wurtzite GaN with Ca on 16.7% of the cation sites and Ti on 16.7% of the cation sites, (0001) film at 0% biaxial strain, one quasi-random Ga32Ca8Ti8N48 cell, lowest unconstrained path found for polarization reversal in 48 formula units by r2SCAN+rVV10 => volume per cation site (TS) 24.88 Å³, c/a at the transition state 1.600, computed electronic band gap (at the transition state) 1.6 eV
corundum (Al₂O₃), Zn on the Al site, net spin 1 μB at charge 0 and 0 μB at charge -1 by DD-r2SCAN (remark: such values missed their lab check) => E_em for electron capture at q = 0 (vertical, if radiative) 6.57 eV, vertical defect-to-conduction-band transition energy, initial charge -1 9.35 eV, classical (Franck-Condon) emission energy for radiative hole capture at charge -1 0.80 eV, vertical hole photoionization energy of the defect in charge state 0 3.58 eV
fluorinated wurtzite ZnO(10-10), with 11.9 F per nm², band of the antisymmetric Zn-F stretch of F bonded to two Zn (mixed with the antisymmetric Zn-O stretch of O bonded to four Zn; antisymmetric Zn-F stretch of F bonded to three Zn; 9 modes per cell), 1.3 nm² cell by rev-vdW-DF2 => mean length of the bonds involved in the stretch 1.945 Å
OH-terminated α-cristobalite SiO₂(101) with 4.9 OH nm⁻² as single silanols, reaction O-AsCl2* + H2O → O-AsCl(OH)* + HCl (co-reactant's ligand exchange; following O-H* + AsCl3 → O-AsCl2* + HCl; the grafted As is bonded to one O of the surface), 1.63 nm² cell by r2SCAN+rVV10 => equilibrium length of the product's newly created As-O bond 1.76 Å
cubic Y2O3 (Ia-3), Ti on Y's site, on the Y site with 6 O neighbours at a mean 2.28 Å, net spin 0 μB at charge +1 and 1 μB at charge 0 by HISS (remark: such values missed their lab check) => PL band width W(0 K) for electron capture by the +1 state 0.69 eV
wurtzite GaN, Hg on the Ga site, charge 0, spin 1/2, about Cs symmetry, nucleus: Ga with 4 N at 1.94 to 1.95 Å, 3.51 Å from the atom with the most spin by PBEsol on HSE06 geometries => e²qQ/h for ⁶⁹Ga 1.56 MHz, spin-up minus spin-down electron count in the atom's Voronoi cell -0.001 electrons
CCO* → C2* + O* on Ir(100) by optB88-vdW//rev-vdW-DF2 (remark: not checked against measurements) => ΔE_r (each adsorbed species calculated separately) 0.93 eV
Ru(0001)-p(2×2)-O (θ = 1/4, hcp sites), C atom (bonded to 3 H and C; one of 2 alike) of intact adsorbed HNEt2, coverage 0.99 per nm² by PBEsol ΔSCF on r2SCAN+rVV10 geometries (remark: its lab check passed, but had no case like this; the hole is probably overscreened in this small cell) => C 1s binding energy (referenced to the Fermi level, calibrated to one measured line) 284.56 eV
pre-reaction complex for the gas-phase abstraction reaction InF₃ + GeH₃ → InF₂ + GeH₃F, doublet by r2SCAN-D4//ωB97X-D3(BJ) (remark: not checked against measurements) => relative enthalpy at 298 K (vs. separated reactants) -58.9 kJ mol⁻¹
amorphous GeSe₂ network, reaction Se-Se + HCl → Se-Cl + H-Se of one molecule with one Se-Se bond, at one 2.44 Å bond picked as typical, with the attacked Se bonded to 1 Ge and 1 Se, and the leaving Se to 1 Ge and 1 Se at an angle of 93° to the bond by transition-state theory on r2SCAN+rVV10 (remark: not checked against measurements; a learned potential made the glass; other bonds change too; may be several orders of magnitude too high; the gap nearly closes, so one determinant may be unreliable; no tunnelling or back reaction) => intrinsic rate constant at 25 °C with the molecule in place at the bond (log10 of the value in s⁻¹) -22.6, log10 of the rate in s⁻¹, normalized per bond, at the equilibrium gas loading for 1 bar and 25 °C -22.7
Ge(100)-(2×1), with one H on each dimer atom, etch step (*Ge)2(*GeH)Ge(OCH3) + HCl(g) → (*Ge)2GeCl(OCH3) + *GeH2 (HCl breaking the Ge-Ge dimer bond), 1.28 nm² cell by HSE06-D3(BJ)//r2SCAN+rVV10 with a ωB97M-V cluster correction (remark: r2SCAN+rVV10 missed its lab check on barriers; a proton is already shared or passed in the adsorbed state) => reaction barrier measured from the adsorbed initial state 1.77 eV
baddeleyite (ZrO₂), Ir on the Zr site, net spin 1 μB at charge -4 and 0 μB at charge -5 by DD-r2SCAN (remark: it has rearranged away from the named sites; one charge is never the lowest (negative U)) => offset ΔQ of the potential energy curve minima for charge states -4 and -5 3.44 amu^½ Å, maximum atomic displacement between charge states -4 and -5 0.16 Å
reaction RhCl3* → RhCl2* + Cl* on Si-terminated MnP-type RhSi(011) (axes b < a < c) precovered with 7.6 Cl per nm², 1.58 nm² cell by r2SCAN+rVV10//rev-vdW-DF2 (remark: the same calculation in rev-vdW-DF2 missed its lab check on clean surfaces' barriers; the layer rearranges into a higher form than its reference, and a lower one may exist) => transition-state energy relative to that on the clean surface, both referenced to the gas phase 1.95 eV
gas-phase dissociation Ir(NMe2)2⁺ → Ir(NMe2) + NMe2⁺ (rearranged) by ωB97M-V//ωB97X-D3(BJ) (remark: not checked against measurements; a ground state's spin is unsure) => fragmentation energy at 0 K 1.92 eV
a-In-Zn-O (cation ratio In:Zn = 2:1), O atom (bonded to 1 In and 2 Zn; 3.59 Å from the defect) at an O vacancy (charge +2; the missing O was bonded to 3 In and 1 Zn; nearest metals Zn at 2.1 Å, In at 2.4 Å, In at 2.5 Å, In at 3.0 Å and Zn at 3.7 Å) by DFT-r2SCAN (remark: not checked against measurements; a learned potential made the glass; includes a lasting rearrangement of the glass; without the cell's charged background, about 0.2 eV higher per unit of positive charge; with the core hole its sign may differ) => initial-state contribution to the O 1s binding energy shift from the average over O atoms in the defect-free film -0.04 eV, initial-state chemical shift of the O 1s XPS binding energy from the same atom's defect-free value -0.09 eV
a-In–Ga–Zn–O with cation ratio In:Ga:Zn = 2:2:1, O atom (neighbours Zn at 1.96 Å (which has 4 O), Zn at 1.97 Å (4 O), In at 2.18 Å (6 O), In at 2.23 Å (5 O)), defect-free, quenched sample 5, 1 eV broadening, energy scale calibrated to ZnO's measured peak by r2SCAN with a full core hole (remark: not checked against measurements; a learned potential made the glass) => O K-edge XANES peak height (absolute cross section, peak 1 of 2) 0.97 Mb, maximum cross-section σ_max of O K-edge absorption peak 2 of 2 0.92 Mb
HfO₂ (tetragonal, P42/nmc) with [Y] = 6.25% of cation sites, compensating [V_O] = 1.56% of O sites and the dopants filling consecutive cation planes normal to the FE-phase b axis one by one, stress-free, Hf30Y2O63 cell by DFT-r2SCAN (remark: not checked against measurements; the tetragonal cell is distorted, and is tetragonal only on average; the cell is held, and may deform if free) => average high-frequency dielectric constant ε_∞ 4.66
Si0.5Ge0.5(100)-(2×1), with one H on each dimer atom, then modified (H replaced by Cl: 4.9 per nm²), recoil ejection of SiCl from the surface, kick along the outward normal to the group SiCl as a whole, which has 3 Si-Ge bonds to the surface and whose Si lies 2.03 Å below the highest atom, 1.22 nm² cell at 0 K by DFT-r2SCAN (remark: not checked against measurements) => energy to remove a neutral SiCl fragment to infinity without any relaxation 5.79 eV
otherwise H-covered Si(110), band of the antisymmetric deformation of GeH3 bonded to Si (mixed with the antisymmetric deformation of GeH3 bonded to Ge; 2 modes per cell) at the reacting site after the step Ge2H6(g) → GeH3* + GeH3* (at two bonded surface atoms (bare Si and bare Ge)), 1.3 nm² cell by rev-vdW-DF2 (remark: the product may have lower forms) => intensity-weighted harmonic frequency ΣI_iω_i/ΣI_i 854 cm^-1
bare β-Mo2N(001), etch step CH3F(g) → CH3 (on 1 Mo) + F (on 1 Mo) (CH3F breaking its C-F bond), 1.44 nm² cell by r2SCAN+rVV10 (remark: not checked against measurements; its electronic state is in doubt; r2SCAN+rVV10's magnetism here may be an artefact; the surface is metastable, as it has a lower form) => E_ads before reaction (negative = bound) -0.58 eV
single W adatom on the Mo(110) surface whose outermost layer is one-quarter Mg by transition-state theory on PBEsol with r2SCAN+rVV10's prefactor (remark: not checked against measurements; the added element's arrangement is assumed; the prefactor is assumed, and may be tenfold off) => exchange rate per path with a surface atom at 25 °C 6.5e-24 s⁻¹, exchange rate per path with a surface atom at 100 °C 1.1e-16 s⁻¹, exchange rate per path with a surface atom at 250 °C 1.9e-08 s⁻¹, exchange rate per path with a surface atom at 400 °C 0.00071 s⁻¹
AlN(10-10), with one OH on each top Al and one H on each top N, surface Al atom (bonded to 3 N, and to 2 F of the adsorbate; 1.6 Å below the adsorbate-free surface's top heavy atom) beside reacted WF6 (turned into F6OW (with O from the slab, on Al)), coverage 1.08 per nm² by r2SCAN ΔSCF on r2SCAN+rVV10 geometries (remark: its lab check passed, but had no case like this; the surface is metastable, as it has a lower form; other products may be lower) => Al 2p3/2 core-level shift with respect to the substrate line 0.97 eV, initial-state term of ΔE_B(Al 2p3/2) relative to the substrate line 0.59 eV, Al 2p3/2 XPS shift due to final-state effects, measured from the substrate's own peak 0.38 eV
gas-phase ligand exchange Ir(hfac)(CO)₂ + AlCl₃ → IrCl(CO)₂ + Al(hfac)Cl₂, hfac: hexafluoroacetylacetonate by ωB97M-V//ωB97X-D3(BJ) (remark: not checked against measurements) => TS enthalpy at 298 K relative to separated reactants (singlet pathway, step 2 of 2) -70.4 kJ mol⁻¹
the aqueous cleavage of the Si-C bond of SiF3-CH2F (a cluster model of a low-k film, as made or after a plasma) by water, 3 further explicit waters, in pure water, associative path by ωB97M-V/SMD//B3LYP-D4 (remark: this method missed its lab check) => gas-phase electronic contribution to ΔG‡ at 25 °C 146.1 kJ mol⁻¹, solvation contribution to the Gibbs free energy of activation (implicit solvent, 25 °C) -59.7 kJ mol⁻¹, ZPE part of the Gibbs barrier (25 °C) -2.5 kJ mol⁻¹, ΔH‡_thermal (25 °C, excl. ZPE) -1.9 kJ mol⁻¹, entropic component of the activation free energy (−TΔS, 25 °C) 48.2 kJ mol⁻¹